Calculated properties

Calculations on an In atom (neighbours O at 2.09, 2.11, 2.19, 2.23 and 2.36 Å; nearest metal Ga at 2.90 Å; 2.26 Å from the defect) at an O vacancy (charge +2; the missing O was bonded to 1 In, 1 Ga and 2 Zn; nearest metals In at 2.3 Å, Zn at 2.4 Å, Zn at 2.5 Å, Ga at 2.8 Å and Zn at 3.4 Å) in amorphous InGaZnO4 of low density (5.24 g/cm³) with LAK on r²SCAN geometries (remark: such values missed their lab check, which had only other elements; a learned potential made the glass) yield a C_Q(¹¹⁵In) of 280 MHz and an EFG asymmetry parameter η of 0.44.